PBEsol predicts that the (112̄0) hexagonal PdNi surface (P6̄m2, hexagonal) (9.3 Å thick film) has a N(E) within ~0.2 eV of E_F of 1.654 states/eV per atom, a DOS spin polarization near E_F of -77.67 % and a largest on-site spin moment of 0.875 Bohr magnetons.